r²SCAN+rVV10 predicts that La4CoBi2 (I4/mmm) has a calculated band gap of 0.0 eV.

strained cells' stresses (r²SCAN+rVV10) predicts that zincblende GaP has a longitudinal modulus, as AMSET was given it of 167 GPa.

r²SCAN predicts that AuSb (gold antimonide) (Fm-3m) has a volume of 23 Å³ per atom.

r²SCAN predicts that NbMn2Ni9 intermetallic (P4/mmm) (remark: the magnetic order is undecided) has a largest atomic moment of 3.67 μB, a magnetisation of 0.95 T, a size of the spin polarisation at Fermi level of 18 % and a lead of parallel spins over the best other order of 0.0 meV per magnetic atom.

the bands' velocities (r²SCAN, with PBEsol's spin-orbit correction) predicts that Zr3SbN (Cmcm) has a plasma energy in r2SCAN, with any correction for spin-orbit coupling of 2.74 eV.

r²SCAN+U gives α-Cu(IO3)2 a share of the positive part of the expansion at 300 K that modes with a negative Grüneisen parameter cancel, by r2SCAN+U of 2 % and a product of Young's modulus and the square of r2SCAN+U's mean linear expansion at 300 K of 29.2 J/(m³ K²).

r²SCAN predicts that Gd(CN2)Cl (P21/m) has a largest atomic moment of 6.91 μB, a magnetisation of 0.00 T and a lead of parallel spins over the best other order of -1 meV per magnetic atom.

r²SCAN+rVV10 predicts that ZrOTe (P4/nmm) has a lattice thermal conductivity along c at 300 K by the Boltzmann equation in r2SCAN of 2.09 W/(m K), a free path beyond which half of the heat is carried at 300 K by the Boltzmann equation in r2SCAN of 56.8 nm and a share of the heat-carrying phonons' scattering that is by four-phonon collisions at 300 K by the Boltzmann equation in r2SCAN of 4.0 %.

r²SCAN+rVV10 predicts that TaRu2 intermetallic (Pnma) has a magnetic moment of 0.0 μB per atom.

Meep, on r²SCAN+rVV10 with the gap of HSE06 predicts that Ba2Bi2O5 (barium bismuth oxide) (P2_1/c) has an efficiency of a flat lens's zone at 532 nm of 46.1 %.

r²SCAN gives the (10-14) surface plane of ordered PbTe0.5S0.5 (R-3m) an ionization energy of 4.7 eV.

r²SCAN predicts that Ru3GaGe2 (ruthenium gallium germanide) (P-3m1) has a shear modulus of 77 GPa and a Young's modulus of 207 GPa.